- amorphous Al2O3 with 7.2 OH per nm², O atom (in a molecule with no bond to the surface; bonded to H and O; accepting an H bond from O, donating an H bond to O; one of 2 alike) of intact adsorbed H2O2, coverage 0.90 per nm²: HSE06 ΔSCF on r2SCAN+rVV10 geometries (remark: not checked against measurements; one small patch, and a learned potential made the glass; the surface is metastable, as it has a lower form; less sure, as electrons probably drifted into a level that the hole pulls down) O 1s XPS chemical shift vs. O bonded to both H and O in the free H2O2 molecule -2.24 eV
- β-Si3N4 (P6_3/m), O-for-N substitution next to an O-for-N substitution, charge 0, on the N site with 3 Si at 1.73 to 1.74 Å, atom: O with 2 Si at 1.61 to 1.62 Å, part of the defect: HSE06 ΔSCF on r2SCAN geometries (remark: such values missed their lab check) O 1s XPS chemical shift vs. O on the N site (q = +1) -2.61 eV
- SiO2/Si0.75Ge0.25(110) strained to Si, O atom (bonded to 2 Si at 1.61 to 1.64 Å with an angle of 137°; 2.6 Å from the defect's centre; 5.4 Å into the amorphous SiO2 from the interface) at an O vacancy (charge 0; 4.7 Å into the amorphous SiO2 from the interface) in a stack: r2SCAN ΔSCF on HSE06 geometries (remark: atoms' shifts narrowly missed their lab check; one small model of the interface) O 1s chemical shift relative to the same atom in the absence of the defect -0.30 eV
- low quartz (SiO2), interstitial K, charge +1, atom: O with 2 Si at 1.64 Å and 1 K at 2.58 Å, 2.6 Å from the defect: PBEsol ΔSCF on r2SCAN geometries (remark: such values missed their lab check) O 1s core-level shift relative to the perfect crystal 1.09 eV
- non-crystalline In–Ga–Zn oxide with [In]:[Ga]:[Zn] = 1:1:2, random atom, defect-free: HSE06 ΔSCF on r2SCAN geometries (remark: not checked against measurements; a learned potential made the glass) mean shift in O 1s core-electron binding energy (ΔCEBE) across the 4 sites whose first coordination shell is 2 In, 1 Ga and 1 Zn, measured from the O average in the defect-free film 0.10 eV, O 1s core-level shift (CLS) from the mean O 1s binding energy of the defect-free film, averaged over the 3 sites with 2 In and 2 Zn nearest neighbours -0.13 eV, mean shift in O 1s core-electron binding energy (ΔCEBE) across the 7 sites whose first coordination shell is 1 In, 1 Ga and 1 Zn, measured from the O average in the defect-free film -0.22 eV, mean shift in O 1s core-electron binding energy (ΔCEBE) across the 4 sites whose first coordination shell is 1 In, 1 Ga and 2 Zn, measured from the O average in the defect-free film -0.15 eV, O 1s core-level shift (CLS) from the mean O 1s binding energy of the defect-free film, averaged over the 8 sites with 1 In and 3 Zn nearest neighbours -0.18 eV, ΔE_B(O 1s) relative to the O average in the defect-free film (mean of the 3 sites coordinated to 4 Zn) -0.05 eV
- low-density a-InGaZnO4 (ρ = 4.75 g/cm³), O atom (neighbours Ga at 1.83 Å (which has 4 O), Ga at 1.84 Å (4 O), Zn at 1.99 Å (4 O)), defect-free, quenched sample 1: HSE06 ΔSCF on r2SCAN geometries (remark: not checked against measurements; a learned potential made the glass) ΔBE(O 1s) relative to the O mean in the defect-free film 0.55 eV
- MgO (Fm-3m), Ti on Mg's site, charge +2, atom: O with 1 Ti at 1.99 Å and 5 Mg at 2.15 to 2.27 Å, 2.0 Å from the defect: r2SCAN ΔSCF (remark: such values missed their lab check) O 1s core-level shift relative to the perfect crystal 1.37 eV, initial-state contribution to the O 1s core-level shift relative to the perfect crystal 1.85 eV, core-hole screening component of the oxygen 1s XPS chemical shift vs. the defect-free crystal -0.48 eV
- bixbyite In2O3, N-for-O substitution next to a W-for-In substitution, charge +2, on the In site with 6 O at 2.13 to 2.23 Å, atom: O with 1 W at 1.91 Å and 3 In at 2.29 to 2.42 Å, 1.9 Å from the defect: HSE06 ΔSCF on r2SCAN geometries (remark: such values missed their lab check) O 1s core-level shift relative to the perfect crystal 1.48 eV
- clean NiSi(010) slab (Miller indices referred to the Pnma cell with b shortest), O atom (bonded to C and Si, and to Si of the surface) of intact adsorbed SiMe3(OMe), coverage 0.89 per nm²: PBEsol ΔSCF on r2SCAN+rVV10 geometries (remark: not checked against measurements; the thin slab distorts; the surface is metastable, as it has a lower form) core-level O 1s binding-energy shift (relative to O bonded to C and Si in gaseous SiMe3(OMe), after adding the adsorbate-free surface's work function) 0.91 eV
- a-InZnO (In:Zn = 5:1), O atom (neighbours In at 2.02 Å (which has 5 O), In at 2.09 Å (5 O), In at 2.10 Å (3 O); 2.88 Å from the defect) at an O vacancy (charge 0; the missing O was bonded to 1 In and 2 Zn; nearest metals In at 1.7 Å, Zn at 1.7 Å, Zn at 2.6 Å, In at 3.5 Å and In at 3.6 Å): HSE06 ΔSCF on r2SCAN geometries (remark: not checked against measurements; a learned potential made the glass) ΔBE(O 1s) relative to the O mean in the defect-free film 0.05 eV
- amorphous HfO2 film on amorphous SiO2, O atom (bonded to 1 H at 0.97 Å, 1 Si at 1.71 Å and 1 Hf at 2.21 Å; bonded to the added H; 0.9 Å into the amorphous SiO2 from the interface) at interstitial H (charge +1; 1.7 Å into the amorphous SiO2 from the interface) in a stack: HSE06 ΔSCF (remark: atoms' shifts narrowly missed their lab check; one small model of the interface) O 1s chemical shift relative to the same atom in the absence of the defect 3.40 eV
- amorphous In-Ga oxide (In:Ga = 1:1), O atom (neighbours Ga at 1.82 Å (which has 4 O), In at 2.10 Å (3 O), In at 2.13 Å (5 O); 2.24 Å from the defect) at an O vacancy holding one H (charge -1; as H on metal; the missing O was bonded to 2 In and 1 Ga; nearest metals Ga at 1.7 Å, In at 2.3 Å, In at 2.4 Å, Ga at 3.1 Å and In at 3.2 Å): r2SCAN ΔSCF (remark: not checked against measurements; a learned potential made the glass; metals trap two of the electrons, and in HSE06 such forms are almost never as stable as charge +1; without the cell's charged background, about 0.2 eV higher per unit of positive charge) ΔBE(O 1s) relative to the O mean in the defect-free film -0.61 eV
- orthorhombic Hf0.5Zr0.5O2 between W(001) electrodes with 6.0 more O per nm², O atom (bonded to 1 Al at 1.80 Å, 1 W at 2.01 Å and 1 Zr at 2.20 Å; bonded to the added Al; 1.9 Å into the orthorhombic Hf0.5Zr0.5O2 from the electrode's outer plane that the polarization points towards) at Al on Zr's site (3.1 Å into the orthorhombic Hf0.5Zr0.5O2 from the electrode's outer plane that the polarization points towards) in a stack: PBEsol ΔSCF on r2SCAN geometries (remark: atoms' shifts narrowly missed their lab check; one small model of the interface; the stack has a lower, rebuilt form) O 1s chemical shift relative to the same atom in the absence of the defect -0.83 eV, initial-state contribution to the O 1s core-level shift relative to the same atom without the defect -1.11 eV, O 1s chemical shift due to final-state effects, relative to the same atom in the defect-free system 0.28 eV
- bare hexagonal La2O3(0001), O atom (in CH3O; bonded to C, and to 3 La of the surface; accepting an H bond from O) of reacted MeOH (split into CH3O (on La) and H (on La and O)), coverage 0.83 per nm²: PBEsol ΔSCF on r2SCAN+rVV10 geometries (remark: its lab check passed, but had no case like this; the substrate's O line converged slowly; other products may be lower; a little less sure, as it converged slowly) binding energy offset of the oxygen 1s photoemission peak from the substrate's own peak 1.78 eV
- pristine rhodium (111) substrate, O atom (bonded to 3 Rh of the surface) of reacted RuO4 (split into O3Ru (on Rh) and O (on Rh)), coverage 1.01 per nm²: PBEsol ΔSCF on r2SCAN+rVV10 geometries (remark: not checked against measurements; other products may be lower) O 1s binding energy shift relative to O bonded to Ru in gas-phase RuO4 (work function of the adsorbate-free surface added) -3.92 eV
- pristine cobalt (0001) substrate, O atom (in C5MoO5; bonded to C and Mo) of reacted Mo(CO)6 (split into C5MoO5 (on Co) and CO (on Co)), coverage 1.19 per nm²: r2SCAN ΔSCF on r2SCAN+rVV10 geometries (remark: not checked against measurements; other products may be lower) O 1s binding energy plus the adsorbate-free surface's work function, minus the 1s binding energy of O bonded to C in gaseous hexacarbonylmolybdenum -3.67 eV, initial-state part of the O 1s shift (relative to O bonded to C in gaseous hexacarbonylmolybdenum, after adding the adsorbate-free surface's work function) -0.79 eV, final-state (screening) part of the O 1s shift (relative to O bonded to C in gaseous hexacarbonylmolybdenum, after adding the adsorbate-free surface's work function) -2.88 eV
- bare Al(111), O atom (bonded to H and C, and to Al of the surface) of intact adsorbed EtOH, coverage 0.91 per nm²: r2SCAN ΔSCF on r2SCAN+rVV10 geometries (remark: not checked against measurements) core-level O 1s binding-energy shift (relative to O bonded to H and C in gaseous EtOH, after adding the adsorbate-free surface's work function) -0.55 eV, initial-state part of the O 1s shift (relative to O bonded to H and C in gaseous EtOH, after adding the adsorbate-free surface's work function) 2.67 eV, final-state (screening) part of the O 1s shift (relative to O bonded to H and C in gaseous EtOH, after adding the adsorbate-free surface's work function) -3.22 eV
- pristine copper (111) substrate, O atom (bonded to C; one of 2 alike) of intact adsorbed CoCp(CO)2, coverage 1.14 per nm²: RPBE ΔSCF on r2SCAN+rVV10 geometries (remark: not checked against measurements) core-level O 1s binding-energy shift (relative to O bonded to C in gaseous CoCp(CO)2, after adding the adsorbate-free surface's work function) -2.59 eV
- TiN(001)/m-HfO2(010)/TiN(001) stack with 7.5 extra O atoms per nm², O atom (bonded to 1 Al at 1.87 Å and 3 Hf at 2.18 to 2.21 Å; bonded to the added Al; 4.4 Å into the monoclinic HfO2(010) from the electrode's outer plane) at Al on Hf's site (3.4 Å into the monoclinic HfO2(010) from the electrode's outer plane) in a stack: r2SCAN ΔSCF (remark: atoms' shifts narrowly missed their lab check; one small model of the interface) O 1s chemical shift relative to the same atom in the absence of the defect 0.57 eV
- monoclinic HfO2 (P21/c), Si on Hf's site next to Sn on Hf's site, charge -2, atom: O with 1 Si at 1.66 Å, 1 Hf at 2.10 Å and 1 Sn at 2.42 Å, 1.7 Å from the defect: r2SCAN ΔSCF (remark: such values missed their lab check) O 1s core-level shift relative to the same site in the perfect crystal -0.03 eV, O 1s binding energy minus its site-averaged value in the defect-free lattice -0.28 eV, initial-state O 1s binding-energy shift with respect to the corresponding site in the pristine crystal -0.12 eV, final-state term of the O 1s CLS (referenced to the equivalent site in the defect-free bulk) 0.09 eV
- amorphous In-Ga-Zn oxide (In:Ga:Zn = 1:2:1), O atom (neighbours Ga at 1.87 Å (which has 5 O), Zn at 1.92 Å (4 O), In at 2.04 Å (5 O); 2.71 Å from the defect) at an O vacancy (charge 0; the missing O was bonded to 1 In and 2 Ga; nearest metals In at 1.6 Å, Ga at 1.7 Å, Ga at 2.1 Å, Ga at 3.5 Å and Ga at 3.7 Å): LAK ΔSCF on r2SCAN geometries (remark: not checked against measurements; a learned potential made the glass) ΔBE(O 1s) relative to the O mean in the defect-free film -0.66 eV
- non-crystalline In–Ga–Zn oxide with [In]:[Ga]:[Zn] = 1:4:1, O atom (neighbours Ga at 1.85 Å (which has 4 O), Ga at 1.87 Å (4 O), Zn at 1.97 Å (5 O); 2.51 Å from the defect) at interstitial H (charge -1; as H on metal; nearest metals Ga at 1.6 Å, Zn at 2.5 Å, Ga at 2.7 Å, In at 2.9 Å and In at 3.3 Å): HSE06 ΔSCF on r2SCAN geometries (remark: not checked against measurements; a learned potential made the glass; usually not the lowest form at this charge; without the cell's charged background, about 0.2 eV higher per unit of positive charge) ΔBE(O 1s) relative to the O mean in the defect-free film 0.28 eV
- alpha-GaN, B-for-Ga substitution next to an O-for-N substitution, charge +1, atom: O with 3 Ga at 1.92 to 1.93 Å, part of the defect: PBEsol ΔSCF on r2SCAN geometries (remark: such values missed their lab check) O 1s XPS chemical shift vs. O on the N site (q = +1) -0.82 eV
- amorphous Ga2O3, O atom (neighbours Ga at 1.89 Å (which has 5 O), Ga at 2.05 Å (5 O), Ga at 2.07 Å (4 O), Ga at 2.16 Å (5 O); 3.45 Å from the defect) at an O vacancy (charge +2; the missing O was bonded to 3 Ga; nearest metals Ga at 2.4 Å, Ga at 2.5 Å, Ga at 2.6 Å, Ga at 3.5 Å and Ga at 3.5 Å): HSE06 ΔSCF on r2SCAN geometries (remark: not checked against measurements; a learned potential made the glass; includes a lasting rearrangement of the glass; without the cell's charged background, about 0.2 eV higher per unit of positive charge) ΔBE(O 1s) relative to the O mean in the defect-free film 0.01 eV